Computed values

Hg2 S6 Te1 Zn5 (space group R3m), neutral Vac_S (site 5 of 6), 42-atom cell, μ_i = μ_i(pure element) by HSE06 (remark: doubtful: it includes the strain energy of another functional's geometry) → formation enthalpy 3.97 eV
(001)-oriented Mn4 P2 U1 surface (space group P4₂/mnm), slab thickness = 7.1 Å by LDA (remark: doubtful) → surface energy σ 3.13 J/m^2
(112̄0)-oriented Al6 Ni3 Pt1 surface (space group P3m1), slab thickness = 8.1 Å by PBEsol → vacuum work function 4.75 eV
(010)-oriented ordered Sc₀.₇₅Al₀.₂₅N surface (space group Pmmn), slab thickness = 11.1 Å by HSE03 → ionization potential (IP) 4.18 eV
(100)-oriented Al6 Ti1 surface (space group C2/m), slab thickness = 9.5 Å by EAM (force field) → surface energy σ 0.88 J/m^2
TiSnS3Se (space group Cm) by r2SCAN+D3(BJ) → heat of formation -0.96 eV per atom
V2Pd3 (space group I4/mmm) by PBEsol → B_0 216 GPa
(001)-oriented Co1 Ge1 Zr1 surface (space group Pnma), slab thickness = 7.1 Å by PET-OMat-S (machine-learned potential) → surface energy σ 2.10 J/m^2